First-principles data

[PBE] K3I2BrF10 in Cmmm, No. 65: enthalpy of formation = -1.88 eV per atom
[r2SCAN] RbBiCd2Se4 in P-3m1, No. 164: cell volume per atom = 30.7 Å³/atom